Simulation summary

cubic NbLi3S4 [#215], at the lattice parameters of Li3CrS4 / LDA / calculated minimum direct energy gap 2.996 eV